DFT results

| Compound | Space group | System | Theory | Remark | Result |
|---|---|---|---|---|---|
| In2AuNi | P-3m1 | - | DFT-r2SCAN | - | lattice parameter a 4.172 Å; lattice parameter c 5.215 Å; volumetric mass density 10.25 g/cc; mean nearest-neighbour distance 2.627 Å; mean bond length at the Au site for 8-fold coordination 2.783 Å |
| CsOsF6 (caesium hexafluoroosmate(V)) | R-3m | shear strain of +1.2% between the [1-100] and [11-20] directions | MACE-MPA-0 (machine-learned potential) | without LO-TO splitting | top zone-centre optical mode 637 cm⁻¹ |
| SrTaN2 | R-3m | on the lattice of CaTaN2 | DFT-r2SCAN | - | basal-plane ρλ 10.26 10⁻¹⁶ Ω m²; ρλ figure of merit for c-axis transport 14.38 10⁻¹⁶ Ω m² |
| InZnPt | F-43m | - | DFT-PBEsol | - | bulk modulus B 114 GPa |
| Ru3Mn3NbTa2Ti3 | Cmm2 | - | DFT-HSE06 | - | lowest ω_opt(Γ) (< 0 if imaginary) 124.2 cm⁻¹ |
| Y2PdSn | Amm2 | on the lattice of Y2PdGe | DFT (LDA) | - | electronic density of states near the Fermi level (within about 0.2 eV) 0.589 states/eV per atom; average electron speed at the Fermi level 3.129 10⁵ m/s |
| rock-salt tantalum(IV) carbide | - | (110) biaxial strain, ε∥ = -1.5%, ε⊥ = 0 | DFT-HSE06 | - | calculated band-gap energy 0.00 eV |
| YAsO3 | R3m | - | LAK | - | V/N 17.7 Å3/atom |